Computed values

formula	method	remark	barrier to splitting gaseous CO2 in r2SCAN [eV]	barrier to splitting adsorbed CO2 in r2SCAN [eV]	transition-state energy for splitting CO2 in r2SCAN [eV]	energy of CO2's fragments side by side in r2SCAN [eV]
Ir (111) surface	r2SCAN	on (111)	0.658	0.75	0.66	-0.82